Simulation summary

DD-RSH-CAM run on periclase (MgO), Fe_{i} defect (remark: further charges may be stable) finished: donor level (+/0) above E_v = 7.74 eV, donor level (+/0) below E_c = 0.83 eV
r2SCAN meta-GGA run on Cu2SiSe1.5S1.5 (space group Cc), random alloy finished: ⟨d_NN(Cu–Se)⟩ = 2.41 angstrom, ⟨d_NN(Cu–S)⟩ = 2.29 angstrom, ⟨d_NN(Si–Se)⟩ = 2.31 angstrom, ⟨d_NN(Si–S)⟩ = 2.19 angstrom
r2SCAN meta-GGA run on (010)-oriented orthorhombic S3Sc2 surface (space group Fddd), top layer S3Sc2, then S3Sc2, from the bulk band edges finished: valence band maximum below the vacuum level = 5.82 eV
r²SCAN with HSE06 band edges run on trigonal GeO6SrTe (space group P312), Li_{Sr} defect (remark: further charges may be stable) finished: free-to-bound emission linewidth at 300 K (electron capture in charge state 0) = 0.72 eV
r²SCAN with HSE06 band edges run on monoclinic Bi2O11Ti4 (space group C2/c), Ti_{Bi} defect (remark: further charges may be stable) finished: free-to-bound emission linewidth at 300 K (hole capture in charge state 0) = 0.62 eV
HSE06 hybrid DFT run on β-Ga2O3 (space group C2/m), C on O's site next to interstitial H finished: transition level (3+/+) above E_v = 2.32 eV, transition level (3+/+) below E_c = 1.86 eV, transition level (+/-) above E_v = 2.62 eV, transition level (+/-) below E_c = 1.56 eV
r²SCAN with HSE06 band edges run on GaAlN2 (space group P3m1), interstitial N, in the growth that favours it most finished: defect formation energy at the valence band maximum (q = +3) = 3.66 eV, defect formation energy at the valence band maximum (q = +2) = 3.33 eV, defect formation energy at the valence band maximum (q = +1) = 3.62 eV, defect formation energy at the valence band maximum (q = 0) = 5.58 eV, defect formation energy at the valence band maximum (q = -1) = 8.21 eV
HSE06 hybrid DFT run on cubic C (space group Fd-3m), Au_{C} defect finished: free-to-bound emission linewidth at 300 K (hole capture in charge state -1) = 0.29 eV
r²SCAN+rVV10 with HSE06 band edges run on TlLaGeSe4 (space group Pbca), Al on Ge's site, in the growth that favours it most finished: defect formation energy at the valence band maximum (q = +1) = 0.92 eV, defect formation energy at the valence band maximum (q = 0) = 0.94 eV, defect formation energy at the valence band maximum (q = -1) = 1.15 eV
r2SCAN meta-GGA run on (0001)-oriented rhombohedral Ag2Al7Y3 surface (space group R-3m), top layer YAg2, then 3 Al finished: vacuum work function = 4.11 eV
r2SCAN meta-GGA run on (110)-oriented tetragonal Al8Cu4Np surface (space group I4/mmm), top layer 2 Cu, then 2 Al finished: vacuum work function = 4.32 eV
r²SCAN+U run on Ni0.25Zn0.75CO3 (space group R-3c), configurationally random alloy finished: mean absolute spin magnetic moment within Ni atomic spheres = 1.73 μ_B
r²SCAN+rVV10 run on orthorhombic Sc2Te3 (space group Fddd) finished: density of states at the Fermi energy including spin-orbit interaction = 0.018 per eV per atom
HSE06 hybrid DFT run on (100)-oriented triclinic AgAs2F12 surface (space group P-1), top layer F, then 2 F, from the bulk band edges finished: valence band maximum below the vacuum level = 11.54 eV
r2SCAN meta-GGA run on Ca2Ge7O16 (space group P-4b2), (100) surface, ending in O over O and Ge finished: Δz of surface O (positive away from the slab center) = 0.07 angstrom
r2SCAN meta-GGA run on (01-12)-oriented rhombohedral CuGePSe surface (space group R3m), top layer PSe, then CuGe finished: vacuum work function = 5.95 eV